Ta3SiC [#62]; DFT (r2SCAN); bulk modulus: 251 GPa
Cu2TcI6 [R-3]; DFT (r2SCAN); volume: 33.9 Å³ per atom